Computed values

- cubic Laves phase YCo2, (100) surface plane, outermost layer half a plane of Y, subsurface 2 Co: r2SCAN work function Φ 3.09 eV